First-principles data

Calculations on the (110) face of GaAuLi2 [No. 216] (8.7 Å thick layer) with PBE+rVV10L (remark: doubtful: it includes the strain energy of another functional's geometry) yield a surface energy γ of 0.96 J/m². Calculations on antimony tritelluride [No. 62] with PBE+D3(BJ) yield an electron band mass of 0.20 m₀.